Simulation summary

(CH3)3CNH2 on Rh(111) precovered with C5HF6O2 (hfac) at 1.3 per nm², 1.57 nm² cell, hfac: hexafluoroacetylacetonate / RPBE//rev-vdW-DF2 (remark: the same calculation in rev-vdW-DF2 missed its lab check on clean surfaces; the clean surface's cell may differ in width) / change in adsorption energy relative to the clean surface (positive = weaker binding) -0.01 eV